At the HSE06 on r2SCAN+rVV10 geometries level, CuInP2S6 (monolayer, structure type CuInP2S6) (biaxially strained by -2%, optimized starting from a polar structure, up-polarized) (remark: not checked against measurements) shows a valence band maximum relative to the vacuum above (at Γ) of -6.409 eV and a conduction band minimum relative to the vacuum above (at Γ) of -3.413 eV.
At the rev-vdW-DF2 level, a 5-layer stack of BN in Ab Bc Ab Ba Ab stacking (stacking sequence read from the bottom up, capital letters denote anions) (remark: not checked against measurements) shows a valence band maximum relative to the vacuum above of -6.036 eV and a conduction band minimum relative to the vacuum above of -1.778 eV.